DFT results

## Th3Ru [Cmcm], wavelength: 633, thickness: 10
PBEsol, for the best-conducting or the mean polarisation results
Epl of the lowest plasmon mode (best-conducting or average polarization): 12.70 eV

## PdAl2 [Fm-3m], wavelength: 633, thickness: 10
PBE, for the best-conducting or the mean polarisation results
Epl of the lowest plasmon mode (best-conducting or average polarization): 2.56 eV

## tetragonal MgAl2 [I4/mmm]
r2SCAN, for the best-conducting or the mean polarisation results
Epl of the lowest plasmon mode (best-conducting or average polarization): 14.36 eV

## hexagonal La2In2I [P63/mmc], wavelength: 633, thickness: 10
r2SCAN+rVV10, for the best-conducting or the mean polarisation results
Epl of the lowest plasmon mode (best-conducting or average polarization): 11.58 eV

## InTaS2 [P-6m2]
r2SCAN+rVV10, for the best-conducting or the mean polarisation results
Epl of the lowest plasmon mode (best-conducting or average polarization): 19.90 eV

## hexagonal Nb2AlB3 [P6/mmm], wavelength: 633, thickness: 10
r2SCAN, for the best-conducting or the mean polarisation results
Epl of the lowest plasmon mode (best-conducting or average polarization): 22.33 eV

## tetragonal SrMg3Tl [P4/nmm], wavelength: 300, thickness: 10
PBEsol, for the best-conducting or the mean polarisation results
Epl of the lowest plasmon mode (best-conducting or average polarization): 9.84 eV

## PdBr2F [Immm]
r2SCAN+rVV10, for the best-conducting or the mean polarisation results
Epl of the lowest plasmon mode (best-conducting or average polarization): 3.30 eV

## tetragonal SrNi2As2 [I4/mmm], wavelength: 633, thickness: 10
PBEsol, for the best-conducting or the mean polarisation results
Epl of the lowest plasmon mode (best-conducting or average polarization): 2.49 eV

## tetragonal ScGaAl2 [P4/mmm]
r2SCAN, for the best-conducting or the mean polarisation results
Epl of the lowest plasmon mode (best-conducting or average polarization): 15.25 eV

## hexagonal Na2Li3Hg3 [P63/mcm]
r2SCAN, for the best-conducting or the mean polarisation results
Epl of the lowest plasmon mode (best-conducting or average polarization): 7.10 eV

## cubic Laves phase CaAl2
r2SCAN, for the best-conducting or the mean polarisation results
remark: above a zero of ε1 at 2.29 eV that is too damped to count
Epl of the lowest plasmon mode (best-conducting or average polarization): 13.26 eV